Computed values

We ran ωB97X-D3(BJ) on the product complex (PC) for the ligand exchange SnHCl3(g) + AlH3(g) → SnH2Cl2(g) + AlH2Cl(g) (in the singlet electronic state) and found that its distance between the Sn and Cl atoms whose bond is broken in the reaction is 2.97 Å, its Sn-Cl MBO (bond broken on reaction) is 0.25, its distance between the Al and H atoms whose bond is broken in the reaction is 3.60 Å, its Al-H MBO (bond broken on reaction) is 0.00, its Sn–H distance (bond formed in the reaction) is 1.68 Å and its Mayer bond order of the Sn–H bond formed in the reaction is 0.93.